Computed values

1. α-cristobalite SiO2(101) with 2.4 OSiMe3 and 2.4 OH per nm², reacted acetylacetone (enol) (turned into C6H11O2 (with CH3 from the slab, on Si)), coverage 0.61 per nm²: r²SCAN on r²SCAN+rVV10 geometries (remark: one of several forms of this termination; other products may be lower) vacuum level (VL) shift due to the adsorbate, referenced to the adsorbate-free surface -0.10 eV
2. pristine (0001) facet of α-phase Al2O3, adsorbed product of the step MoF6 → MoF5* + F*, areal coverage of 0.73 per square nanometer: r²SCAN on r²SCAN+rVV10 geometries (remark: the product may have lower forms) vacuum level (VL) shift due to the adsorbate, referenced to the adsorbate-free surface 1.04 eV
3. clean (100) surface of silicon with p(2×2) ordering of buckled dimers, intact adsorbed SiH3(NiPr2), areal coverage of 0.85 per square nanometer: r²SCAN on r²SCAN+rVV10 geometries (remark: at best metastable, as a reacted form is lower) vacuum level (VL) shift due to the adsorbate, referenced to the adsorbate-free surface -1.10 eV
4. HfO2(-111) (monoclinic, clean surface), reacted WF6 (split into F5W (on Hf and O) and F (on Hf)), areal coverage of 0.76 per square nanometer: r²SCAN on r²SCAN+rVV10 geometries (remark: other products may be lower) vacuum level (VL) shift due to the adsorbate, referenced to the adsorbate-free surface 1.11 eV